Calculated properties

- CaSc2O4 (space group Pnma), compare: mixture: PBEsol against the same mixture relaxed again formation energy with respect to competing phases (PBEsol) -15 meV/atom
- cubic perovskite BaNbO3: r²SCAN formation energy from the elements -3.13 eV per atom
- BaGa2Se4 (space group Cccm): r²SCAN mean atomic volume 29.5 Å³/atom
- molybdomenite (PbSeO3): r²SCAN electron effective mass for density of states calculations 0.60 m0, valence-band DOS effective mass 3.30 m0, smallest vertical gap to the next band up among states near the conduction band edge 0.42 eV, lightest principal electron mass 0.43 m0, m*e along the heaviest axis 1.18 m0, energy separation between the CBM and the opposite-spin conduction band edge 0.00 eV